Calculated properties

With r2SCAN+U+rVV10, we obtain for MgV₈O₂₀ in #6 a magnetisation of 0.066 T and a spin polarisation at Fermi level of 88 %.